{"compound": "RuAl", "space_group": "Pm-3m", "system": "Bi on Ru's site", "method": "PBEsol on r2SCAN geometries", "remark": "not checked against measurements; may not be converged with the cell's size", "solution energy (against bulk Bi and bulk Ru) [eV]": 2.58}
{"compound": "hafnium diboride", "space_group": "P6/mmm", "system": "substitutional nickel on the hafnium site (NiHf)", "method": "r2SCAN meta-GGA", "remark": "not checked against measurements; may not be converged with the cell's size", "solution energy (against bulk Ni and bulk Hf) [eV]": 4.40}
{"compound": "an extra B atom in amorphous Ru72B28", "system": "relaxed from the largest voids, mean over sites", "method": "r2SCAN meta-GGA", "remark": "not checked against measurements; a learned potential made the glass", "solution energy (against bulk B) [eV]": -0.70, "solution energy at the easiest hop's saddle (against bulk B) [eV]": 0.34}
{"compound": "Al3 Ni2", "space_group": "P-3m1", "system": "substitutional palladium on the aluminum site (PdAl), the lowest of the inequivalent sites, rich limits set by the pure elements or spontaneous vacancies, ignoring other compounds", "method": "RPBE on r2SCAN geometries", "remark": "not checked against measurements", "solution energy (Ni-rich, Pd from bulk Pd) [eV]": -0.22, "solution energy (Al-rich, Pd from bulk Pd) [eV]": 0.78}
{"compound": "Al1 N2 Ti1", "space_group": "I41/amd", "system": "iodine interstitial (I_{i}), most stable site, I takes a site of N and pushes that atom out, I next to 3 Al and 3 Ti and 11 N, host N displaced off the lattice sites, I taken from I2 gas", "method": "r2SCAN meta-GGA", "remark": "not checked against measurements; the small cell strains the interstitial, raising its energy", "solution energy (without zero-point energy) [eV]": 14.58, "solution energy (with zero-point energy) [eV]": 14.62}
{"compound": "trinickel silicide", "space_group": "Pm-3m", "system": "substitutional copper on the silicon site (CuSi)", "method": "optB86b-vdW on r2SCAN geometries", "remark": "not checked against measurements", "solution energy (against bulk Cu and bulk Si) [eV]": 2.23}
{"compound": "WN", "space_group": "Pm-3m", "system": "interstitial Cl, most stable site, Cl takes a site of N and pushes that atom out, Cl next to 4 W and 8 N, host N displaced off the lattice sites, Cl taken from Cl2 gas", "method": "PBEsol on rescaled r2SCAN geometries", "remark": "not checked against measurements; the lowest interstitial has a host atom off its site, which may take a high barrier to reach; in the undisturbed crystal it would dissolve less, bind to vacancies much more strongly and perhaps move faster", "solution energy (without zero-point energy) [eV]": 2.98, "solution energy (with zero-point energy from r2SCAN) [eV]": 3.03}
{"compound": "Y2Si2O7 glass", "system": "one Kr atom, at one cell's lowest site, centred 2.58 Å from the nearest atom of the undisturbed glass, closest contact Kr to O 2.79 Å", "method": "rev-vdW-DF2 on r2SCAN+rVV10 geometries", "remark": "not checked against measurements; a learned potential made the glass", "solution energy (from the free gas, negative if bound) [eV]": 0.70}